LAK predicts that CSiSn6 (P3m1, #156) has a calculated band gap of 0.00 eV.
DFT-HSE06 predicts that Lu2N (lutetium nitride) (R-3m, #166) has a lowest optical phonon at the zone centre (negative if imaginary) of 102.4 cm⁻¹.
BEEF-vdW predicts that Zr3Rh2NiGa3 (P-62m) has a volume of 16.9 Å³/atom.
DFT-r2SCAN predicts that As7BGa5In (R3m, #160) (+1.5% strain applied along the [0001] axis) (remark: without LO-TO splitting) has a highest zone-center phonon frequency of 612 cm-1.